diamond (carbon), substitutional N neighboring substitutional Sn (N_C–Sn_C), charge 0, spin 1/2, about Cs symmetry, nucleus: C with 3 C at 1.49 to 1.50 Å, with the most spin | PBEsol on HSE06 geometries | isotropic ¹³C hyperfine coupling a 126 MHz | axial ¹³C hyperfine coupling b (A∥ = a + 2b) 57.8 MHz | net spin on the atom (in its Voronoi cell) 0.487 electrons